First-principles data

[PBE+D4] Cu2GaAlO4 in Pc, No. 7 (remark: doubtful: the gap is so narrow that the bands may be inverted): electron band mass = 0.67 m₀
[TPSS] LaP3O8 in Cm, No. 8 (remark: doubtful): electron band mass = 4.58 m₀
[DFT-PBE] AgAlTe2 in I-42d, +0.75% biaxial strain in the (001) plane: electron band mass = 0.10 m₀
[rev-vdW-DF2] zincblende ZnSe: electron band mass = 0.09 m₀; vs measured: electron mass 0.16 m_e (298 K, density-of-states)
[DFT (LDA)] ordered In0.8Ga0.2P in Cm, No. 8, -1.5% biaxial strain parallel to (010): electron band mass = 0.07 m₀
[DFT-PBEsol] K2InBO4 in F-43m, No. 216: electron band mass = 0.39 m₀
[r²SCAN+SOC] ScAlTe3 in P3m1, No. 156: electron band mass = 0.59 m₀
[DFT-PBEsol] ZrSi5C6 in P3m1: electron band mass = 0.77 m₀